Calculated properties

Q: What does r2SCAN shifted to the HSE06 gap give for orthorhombic calcium hafnium tungsten oxide (CaHf<sub>2</sub>WO<sub>8</sub>) (space group Cmmm, no. 65)?
A: The n<sub>a</sub>(589 nm) is 2.21, the refractive index at 589 nm for light polarized along b is 2.14 and the refractive index for 589 nm light polarised parallel to the c-axis is 2.23.

Q: What does r2SCAN with spin–orbit coupling give for orthorhombic thallium iron bromide (TlFeBr<sub>4</sub>) (space group Pnna, no. 52)?
A: The magnetocrystalline anisotropy constant is 0.023 MJ/m³ and the magnetocrystalline anisotropy energy is 0.028 meV per magnetic atom.

Q: What does r2SCAN meta-GGA give for triclinic Ba<sub>3</sub>(VO)<sub>2</sub>(PO<sub>4</sub>)<sub>4</sub> (space group P-1, no. 2)?
A: The energy separation ΔE to the next valence band is 0.13 eV.

Task: estimate the r2SCAN meta-GGA result for monoclinic Ca<sub>2</sub>La<sub>2</sub>MgTi<sub>3</sub>O<sub>12</sub> (space group P2<sub>1</sub>/c, no. 14).
Answer: theoretical bandgap energy 2.40 eV

Q: What does r2SCAN with spin–orbit coupling give for orthorhombic Rb<sub>2</sub>BeGeSe<sub>4</sub> (space group Fddd, no. 70)?
A: The energy separation of the spin-split valence bands is 0.00 meV, the linear-in-k valence-band spin-splitting parameter is 0.00 eV Å, the CB spin splitting is 0.00 meV and the spin-splitting parameter α of the conduction band is 0.00 eV Å.

Task: estimate the r2SCAN meta-GGA result for tetragonal La-Pd-Ga compound LaPd<sub>8</sub>Ga<sub>4</sub> (space group I4/mmm, no. 139).
Answer: unscreened Drude plasma energy 4.37 eV, smallest principal Drude plasma energy ħω_p 4.15 eV, plasmonic figure of merit −ε′/ε″ at 633 nm 0.27, absorptance averaged over the solar spectrum in the opaque limit 37 %, visible light transmittance of a 10 nm film 26 % and width of the hyperbolic region 0.00 eV

Task: estimate the r2SCAN meta-GGA result for hexagonal La-Sc-Ga compound LaScGa<sub>4</sub> (space group P6/mmm, no. 191).
Answer: distance between nearest gallium atoms 2.52 Å, distance between the nearest scandium and gallium atoms 2.98 Å and distance between the nearest lanthanum and gallium atoms 3.28 Å

Q: What does r2SCAN+rVV10 give for Cm2SiI2 (space group P-3m1)?
A: The per-atom curium 6d orbital population (occupied states) is 2.0, the per-atom curium 5f orbital population (occupied states) is 7.1, the mean energy of the occupied curium 5f states measured from E<sub>F</sub> is -3.41 eV, the electron occupation of the 3p subshell per silicon atom is 3.1, the centre of gravity of the occupied Si 3p states with respect to the Fermi energy is -1.13 eV and the electron occupation of the 5p subshell per iodine atom is 5.2.

Q: What does r2SCAN+rVV10 shifted to the HSE06 gap give for monoclinic C<sub>4</sub>H<sub>6</sub>O<sub>3</sub> (space group P2<sub>1</sub>/c, no. 14)?
A: The photon energy hν at the 1 per micron onset of direct absorption is 7.93 eV, the theoretical absorption onset energy minus bandgap is 0.09 eV, the photon energy hν at the 10 per micron onset of direct absorption is 8.05 eV, the direct contribution to the absorption coefficient at 589 nm is 0.00 per μm and the photovoltaic efficiency limit of a 0.5 μm film from direct optical transitions is 0.0 %.

Q: What does r2SCAN meta-GGA give for monoclinic lanthanum titanium nitride (La<sub>2</sub>TiN<sub>3</sub>) (space group C2/c, no. 15)?
A: The La 5d contribution to N(E<sub>F</sub>) in states per eV per La atom is 0.58, the La 4f contribution to N(E<sub>F</sub>) in states per eV per La atom is 0.079, the Ti 3d contribution to N(E<sub>F</sub>) in states per eV per Ti atom is 0.54 and the N 2p contribution to N(E<sub>F</sub>) in states per eV per N atom is 0.065.

Task: estimate the r2SCAN meta-GGA result for M'-type ytterbium tantalate.
Answer: Pugh's ductility index (B/G) 2.06, longitudinal speed of sound 5.13 km/s, transverse sound velocity 2.79 km/s, average sound speed v<sub>avg</sub> 3.11 km/s, characteristic Debye temperature Θ 406 K and minimum lattice contribution to the thermal conductivity 1.1 W m⁻¹ K⁻¹

Task: estimate the r2SCAN meta-GGA result for monoclinic titanium cobalt silicide (TiCoSi) (space group P2<sub>1</sub>/m, no. 11).
Answer: mean Ti Bader volume 9.8 Å³, mean Co Bader volume 13.4 Å³ and mean Si Bader volume 15.4 Å³

Task: estimate the r2SCAN+rVV10 result for monoclinic TiTeSe (space group P2<sub>1</sub>/m, no. 11).
Answer: volume-normalized absorption cross section of a small nanosphere in water (400–700 nm) 15 μm²/μm³ and volume-normalized absorption cross section of a small nanosphere in water (700–1350 nm) 6.0 μm²/μm³

Q: What does r2SCAN+U give for trigonal potassium lithium chromium chloride (K<sub>3</sub>LiCr<sub>2</sub>Cl<sub>9</sub>) (space group P-3m1, no. 164)?
A: The net magnetization is 0.47 μB/atom.

Task: estimate the r2SCAN meta-GGA result for hexagonal Sc-Co-Al compound Sc<sub>8</sub>CoAl<sub>3</sub> (space group P6<sub>3</sub>mc, no. 186).
Answer: abs(C<sub>Q</sub>) for Al 3.85 MHz and highest NQR transition frequency for Al 1.11 MHz

Q: What does r2SCAN+U+rVV10 give for triclinic potassium nickel iodide (K<sub>2</sub>NiI<sub>4</sub>) (space group P-1, no. 2)?
A: The distance between the nearest nickel and iodine atoms is 2.59 Å and the distance between the nearest potassium and iodine atoms is 3.53 Å.